Computed values

HSE06 gives Au8Zn2Al (C2/m) (-1% biaxial strain in the (100) plane) a density of electronic states g(E) within roughly 0.4 eV on either side of the Fermi level of 0.237 states/eV per atom.

LDA (VWN) gives CaHgGe (#62) a density of electronic states g(E) within roughly 0.4 eV on either side of the Fermi level of 0.296 states/eV per atom.